Computed values

compound & space group & system & theory & energy of substitution [eV] \\
\hline
Hf3ZrO & R-3m & Ti substituting for Zr (Ti_Zr), 1-in-7 replacement & MACE-MPA-0 (machine-learned potential) & 0.0 \\